Calculated properties

formula; case; method; remark; result
SiO2 (amorphous, dried, strained and exposed Si, free OH: 1.4/nm²); "C atom (bonded to 3 H and C; 0.9 Å above the adsorbate-free surface's top heavy atom) of intact adsorbed iPrOH, coverage 0.69 × 10¹⁴ cm⁻²"; r2SCAN ΔSCF on r2SCAN+rVV10 geometries; "not checked against measurements; one small patch, and a learned potential made the glass; the surface is metastable, as it has a lower form; at best metastable, as a reacted form is lower"; "core-level C 1s binding-energy shift (relative to C bonded to 3 H and C in gaseous iPrOH) 0.68 eV; initial-state part of the C 1s shift (relative to C bonded to 3 H and C in gaseous iPrOH) 1.45 eV; final-state (screening) part of the C 1s shift (relative to C bonded to 3 H and C in gaseous iPrOH) -0.77 eV"
amorphous InGaZnO4 generated with a cooling rate of 3 K/ps; "Ga atom (bonded to 5 O; 3.93 Å from the defect) at an O vacancy holding two H (charge 0; as two H on metals; the missing O was bonded to 1 In, 1 Ga and 2 Zn; nearest metals Ga at 1.9 Å, Zn at 2.2 Å, In at 2.4 Å, Zn at 2.5 Å and Ga at 3.5 Å)"; HSE06 on r2SCAN geometries; "such values missed their lab check; a learned potential made the glass"; quadrupole coupling C_Q of ⁷¹Ga 16.8 MHz